DFT results

amorphous HfO$_2$ surface with an OH density of 6.7 nm⁻², reaction [C2H5O]* + Ru(EtCp)2 → EtCp* + [C2H5O]Ru(EtCp) (Ru(EtCp)2 = bis(ethylcyclopentadienyl)ruthenium) at a full inhibitor layer of ethanol (bound by EtOH + OH* → C2H5O* + H2O; 5.9 per nm²), less one molecule per cell,, 1.19 nm² supercell, gas pressure 10 Pa by transition-state theory on ωB97M-V//r2SCAN+rVV10 (remark: not checked against measurements; from a constrained structure, not a true saddle; one patch of a glass that a learned potential made; the final products' energy is unknown; with estimated vibrations) -> log10 of the net turnover frequency in s⁻¹ at 150 °C, neglecting competing reactions -59.5, log10 of the net turnover frequency in s⁻¹ at 250 °C, neglecting competing reactions -48.5, log10 of the net turnover frequency in s⁻¹ at 350 °C, neglecting competing reactions -41.0
dissociation of adsorbed Mo(CH$_3$C(O)CHC(CH$_2$)O)(acac) into Mo(acac)* and CH$_3$C(O)CHC(CH$_2$)O* on Mo(321), acac: acetylacetonate by harmonic transition-state theory on RPBE//rev-vdW-DF2 (remark: the barrier may be too low, as DFT didn't follow the whole path) -> log10 of the forward rate constant in s⁻¹ at 200 °C -1.2, log10 of the forward rate constant in s⁻¹ at 300 °C 1.4, log10 of the forward rate constant in s⁻¹ at 400 °C 3.3, lg(k$_{rev}$/s⁻¹) at 300 °C, site-normalised, unit coverages -6.2
aqueous HF + Ti(NH$_2$)$_3$(NHTi(NH$_2$)$_3$) reaction that gives TiF(NH$_2$)$_3$ + Ti(NH$_2$)$_4$, undissociated species, c = 1 mol/L, pure H2O as implicit solvent only by LC-ωPBE-D3(BJ)/SMD//B3LYP-D4 (remark: checked against only a few measurements; the continuum hydrates HF too weakly) -> Gibbs free energy of reaction at 25 °C -103.6 kJ mol⁻¹
interstitial H near the interface of Al2O3 on GaN(0001), 0.8 Å into the GaN from interface 2, the N face, (000-1), of GaN against Al2O3, bonded to 1 N at charge +1, bonded to 3 Al at charge -1 by HISS (remark: one site in one model; shallow levels aren't counted; its depth differs with its charge) -> lowest-energy charge state with the Fermi level at the GaN valence band edge 1 e, equilibrium charge state with E$_F$ at the conduction band edge of GaN -1 e
shorted thin-film capacitor of wurtzite-structured Al$_{0.67}$Sc$_{0.33}$N(0001) with Ti-terminated TiN(111) as top and bottom electrodes, idealized single-domain stack with sharp interfaces, film of 8 cation planes with minority cations ordered in zigzag chains, its in-plane lattice imposed on TiN (NaCl prototype) by PBEsol on r2SCAN+rVV10 geometries (remark: the same calculation in HSE06 missed its lab check; the electrode is strained by up to 5.6%) -> electron SBH at the interface on the tail side of the polarization vector 0.56 eV, conduction-band offset from the electrode Fermi level (P toward the interface) 1.51 eV, E$_F$ − E$_V$ at the interface that the polarisation points away from 2.36 eV, hole SBH at the interface on the head side of the polarization vector 1.41 eV
monoclinic YAl$_3$N$_4$ (Cm), Sb atom occupying an Y lattice site (SbY), ordered structure, atoms exchanged with the bulk elements by rev-vdW-DF2 with HSE06 band edges (remark: not checked against measurements) -> formation energy ΔE$_f$ with the Fermi level at the center of the bandgap 3.59 eV, defect charge state q (E$_F$ at midgap) 2 e
Si$_{32}$P$_4$O$_{74}$ model of phosphosilicate glass with one phosphorus atom per eight silicon atoms, reaction Si-O + NH3 → Si-NH2 + H-O of one molecule with one Si-O bond, attack at Si in 4-fold O coordination, leaving O attached to 1 P and 1 Si with a bond angle of 153°, at one 1.65 Å bond selected for a low-energy TS by transition-state theory on r2SCAN+rVV10 (remark: not checked against measurements; the glass is a bond-switching model; the highest of 2 saddles; rough, as the saddle's unstable mode wasn't resolved; no tunnelling or back reaction) -> log10 prefactor (s⁻¹, incl. ZPE term, 900 °C) 13.8
nitrogen-doped polar orthorhombic ZrO$_2$ (space group Pca2_1), N on 3.12% of anion sites, compensating V_O on 1.56% of O sites, 0% biaxially strained single-domain (001) film, Zr$_{32}$O$_{61}$N$_2$ cell, axes 1 and 3 along the long axis and the fluorite-referenced polarization, respectively by r2SCAN+rVV10 (remark: not checked against measurements) -> piezoelectric tensor element e33 -1.26 C/m2, piezoelectric tensor element e31 -1.32 C/m2, piezoelectric tensor element e32 -1.66 C/m2, piezoelectric tensor element e15 -0.18 C/m2, piezoelectric tensor element e24 0.70 C/m2